First-principles data

According to transition-state theory on HSE06-D3(BJ)//r²SCAN+rVV10, the reaction O-H* + MoO2Cl2 → O-MoO2Cl* + HCl at a full inhibitor layer of (dimethylamino)trimethylsilane (bound by SiMe3(NMe2) + H* → SiC3H9* + C2H7N; 2.3 per nm²) on hydroxylated rutile SnO2(110), with 4.7 terminal OH and 4.7 bridging OH per nm² (lateral cell area 1.29 nm², under 10 Pa of gas) (remark: not checked against measurements; from a constrained structure, not a true saddle; sensitive to the slab's thickness; the products lie above the transition state; with estimated vibrations) has a log10 of net reaction events per site per second at 250 °C, disregarding competing reactions of -4.7, a log10 of net reaction events per site per second at 400 °C, disregarding competing reactions of -3.1 and a log10 of net reaction events per site per second at 550 °C, disregarding competing reactions of -2.1.

At the optB88-vdW//r²SCAN+rVV10 level, the reaction C8H11O2Si* + H* → C6H6 + C2H6O2Si* at a full inhibitor layer of trimethoxy(phenyl)silane (bound by SiPh(OMe)3 + H* → SiC8H11O2* + CH4O; 2.5 per nm²) on amorphous HfO2 with 6.7 OH/nm² (surface cell area 1.19 nm²) (remark: r2SCAN+rVV10 missed its lab check on layers' densities and losses; one patch of a glass that a learned potential made; other bonds change too) shows an activation energy barrier of 1.85 eV, a ΔE_r (products adsorbed on the surface) of -0.36 eV, an energy change of reaction, with the gaseous product released from the surface of 0.06 eV and an energy required to desorb the gaseous product of 0.43 eV.

According to r²SCAN+rVV10, Mo(CO)6 adsorbed on a full inhibitor layer of trimethoxy(phenyl)silane (bound by SiPh(OMe)3 + H* → SiC8H11O2* + CH4O; 1.8 per nm²) on amorphous Al2O3 with 7.2 OH per nm² (1.11 nm² cell) (remark: not checked against measurements; one patch of a glass that a learned potential made; the slab has a lower form) has an adsorption energy for molecular (undissociated) adsorption, negative if favourable of -0.61 eV.

At the optB88-vdW//r²SCAN+rVV10 level, the reaction Ru(acac)3 → RuC15H21O6* (in which its C bonds to the surface's O; Ru(acac)3 = tris(acetylacetonato)ruthenium) on hydroxylated monoclinic ZrO2(-111) facet bearing 4.5 bridging OH groups per square nanometer (surface cell area 1.33 nm²) (remark: r2SCAN+rVV10 missed its lab check on barriers; a lower, reacted state exists; crowded by its periodic images) shows a reaction barrier from the adsorbed state of 0.58 eV.

According to rev-vdW-DF2//r²SCAN+rVV10, the reaction [C8H17S]* + MoO2Cl2 → Cl* + [C8H17S]MoO2Cl* at a full inhibitor layer of 1-octanethiol (bound by OctSH → C8H17S* + ½ H2; 5.6 per nm²), less one molecule per cell, on clean TiN(100) (surface cell area 1.78 nm²) (remark: not checked against measurements; other bonds change too; the reference layer relaxed to a lower form) has a reaction energy from the separated reactants to the separated products of 0.60 eV.

According to transition-state theory on rev-vdW-DF2//r²SCAN+rVV10, dicarbonyl(cyclopentadienyl)cobalt adsorbed on a full inhibitor layer of bis(dimethylamino)dimethylsilane (bound by SiMe2(NMe2)2 + H* → SiC4H12N* + C2H7N; 2.1 per nm²) on amorphous SiO2 with 4.1 OH per nm² (1.45 nm² cell) (remark: not checked against measurements; one patch of a glass that a learned potential made; the slab has a lower form; with estimated vibrations) has a molecular desorption activation energy from the local Arrhenius slope at 250 °C of 0.49 eV, a log10 of the rate coefficient for molecular desorption in s⁻¹ at 150 °C of 11.3 and a log10 of the rate coefficient for molecular desorption in s⁻¹ at 250 °C of 12.5.

At the r²SCAN+rVV10 level, the reaction [C4H9S]* + HfCp(OMe)3 → OMe* + [C4H9S]Hf(C5H5)(OMe)2 (HfCp(OMe)3 = (cyclopentadienyl)trimethoxohafnium) at a full inhibitor layer of butanethiol (bound by BuSH → C4H9S* + ½ H2; 6.1 per nm²) on clean (111) surface of copper (surface cell area 1.48 nm²) (remark: not checked against measurements; a surface atom is drawn up, over an unknown barrier; an inhibitor lifts off the surface, over an unknown barrier; from a constrained structure, not a true saddle) shows a transition-state energy relative to the separated reactants of 3.60 eV and a reaction barrier from the adsorbed state of 4.02 eV.

According to transition-state theory on r²SCAN+rVV10, Mo(CO)6 adsorbed on a full inhibitor layer of 2,2,6,6-tetramethyl-3,5-heptanedione (enol) (bound by Hthd → C11H19O2* + ½ H2; 1.3 per nm²) on clean (110) surface of molybdenum (lateral cell area 1.54 nm², under 10 Pa of gas) (remark: not checked against measurements; it binds more strongly between the inhibitors; with estimated vibrations) has a log₁₀ of the equilibrium fractional surface coverage of the undissociated molecule at 250 °C, reactions excluded of -10.3.

At the transition-state theory on rev-vdW-DF2//r²SCAN+rVV10 level, the reaction C4H11O3Si* + H2O → Si(nBu)(OH)3 + OH* at a full inhibitor layer of butyltrihydroxysilane (bound by Si(nBu)(OH)3 + NH2* → SiC4H11O3* + NH3; 3.4 per nm²) on amorphous Si3N4 with 4.3 NH2 and 4.3 NH per nm² (1.16 nm² cell, gas at 10 Pa) (remark: r2SCAN+rVV10 missed its lab check on layers' densities and losses; its edge-sharing tetrahedra may be unusually reactive; one patch of a glass that a learned potential made; the slab has a lower form) shows a log10 of net reaction events per site per second at 150 °C, disregarding competing reactions of -15.4, a log10 of net reaction events per site per second at 250 °C, disregarding competing reactions of -12.5, a log10 of net reaction events per site per second at 350 °C, disregarding competing reactions of -10.5 and a log10 of net reaction events per site per second at 450 °C, disregarding competing reactions of -9.1.

According to transition-state theory on rev-vdW-DF2//r²SCAN+rVV10, dicarbonyl(cyclopentadienyl)cobalt adsorbed on clean (0001) surface of cobalt (surface cell area 0.84 nm²) (remark: this method missed its lab check on desorption) has a molecular desorption activation energy from the local Arrhenius slope at 250 °C of 2.51 eV, a log10 of the rate coefficient for molecular desorption in s⁻¹ at 150 °C of -11.1, a log10 of the rate coefficient for molecular desorption in s⁻¹ at 250 °C of -5.3, a log10 of the rate coefficient for molecular desorption in s⁻¹ at 350 °C of -1.5 and a log10 of the rate coefficient for molecular desorption in s⁻¹ at 450 °C of 1.3.

According to optB88-vdW//r²SCAN+rVV10, bis(ethylcyclopentadienyl)ruthenium adsorbed on a full inhibitor layer of (tert-butyl)(dimethylamino)dimethylsilane (bound by SiMe2(tBu)(NMe2) → SiC8H20N* + ½ H2; 1.9 per nm²) on clean (0001) surface of ruthenium (surface cell area 1.57 nm²) (remark: not checked against measurements) has an adsorption energy for molecular (undissociated) adsorption, negative if favourable of -1.06 eV.

According to HSE06-D3(BJ)//r²SCAN+rVV10, the reaction Mo(cht)(CO)2* + H2 → Mo(cht)(CO)(H2)* + CO on AlN(0001), with NH2 on three in four of the top Al atoms and NH3 on the rest, carrying the product of Mo(cht)(CO)3 → Mo(cht)(CO)2* + CO (surface cell area 1.00 nm²) (remark: not checked against measurements; the ligand could probably leave far faster unaided; the polar slab has an unscreened field) has a reaction barrier from the adsorbed state of 1.90 eV and a transition-state energy relative to the separated reactants of 1.80 eV.

According to transition-state theory on optB88-vdW//r²SCAN+rVV10, the reaction O-H* + RuCp2 → O-Ru(C5H5)* + CpH (RuCp2 = bis(cyclopentadienyl)ruthenium) on hydroxylated wurtzite ZnO(0001) (5.6 bridging OH/nm²) (lateral cell area 1.08 nm², under 10 Pa of gas) (remark: not checked against measurements; the polar slab has an unscreened field) has an Arrhenius activation energy for desorption of the gaseous product at 250 °C of 0.79 eV and a log10(k_des/s⁻¹) of the gaseous product at 250 °C of 10.6.

According to transition-state theory on optB88-vdW//r²SCAN+rVV10, the reaction WOCl4 → WOCl3* + Cl* at a full inhibitor layer of butanethiol (bound by BuSH → C4H9S* + ½ H2; 6.1 per nm²), less one molecule per cell, on clean (110) surface of tungsten (lateral cell area 1.48 nm², under 10 Pa of gas) (remark: not checked against measurements; a lower path may exist; from a constrained structure, not a true saddle; its electronic state is in doubt; the adsorbed precursor is ionized, so this holds only at about one per cell; the inhibitors move aside, over an unknown barrier; the rate leaves out the wait in a deeper state, so may be far too fast; the reference layer relaxed to a lower form; the top may be a constrained point on the way into the layer; with estimated vibrations) has a log10 of the forward rate constant from the adsorbed state (s⁻¹) at 400 °C of 9.9.

According to transition-state theory on r²SCAN+rVV10, the reaction Ru(tmm)(CO)3 → Ru(tmm)(CO)2* + CO (Ru(tmm)(CO)3 = tricarbonyl(trimethylenemethane)ruthenium) at a full inhibitor layer of butylphosphonic acid (bound by BuPO3H2 → PC4H10O3* + H*; 2.8 per nm²) on wurtzite CoO(0001) with 5.7 bridging OH per nm² (a model of cobalt's native oxide) (1.40 nm² cell, gas at 10 Pa) (remark: not checked against measurements; a product has no bond to the surface, and might desorb; with estimated vibrations) has a log10 of net reaction events per site per second at 150 °C, disregarding competing reactions of -22.8, a log10 of net reaction events per site per second at 250 °C, disregarding competing reactions of -18.6 and a log10 of net reaction events per site per second at 350 °C, disregarding competing reactions of -15.7.

According to transition-state theory on r²SCAN+rVV10, the reaction C4H7O* + H2O → butanal + OH* at a full inhibitor layer of butanal (bound by butanal → C4H7O* + ½ H2; 5.4 per nm²) on clean (111) surface of platinum (lateral cell area 1.67 nm², under 10 Pa of gas) (remark: this method missed its lab check on layers' densities and losses; other bonds change too) has an Arrhenius activation energy for desorption of the gaseous product at 250 °C of 0.90 eV, a log10(A_des / s⁻¹) for the gaseous product at 250 °C of 17.6 and a log10(k_des/s⁻¹) of the gaseous product at 250 °C of 8.9.